DFT results

Task: estimate the DFT-r2SCAN result for an O atom (bonded to 3 Ga at 1.82 to 1.97 Å) in amorphous Ga2O3 (pristine, quenched model 3) (remark: such values missed their lab check; a learned potential made the glass).
Answer: ¹⁷O C_Q 5.23 MHz and asymmetry ηQ of the quadrupole coupling tensor 0.63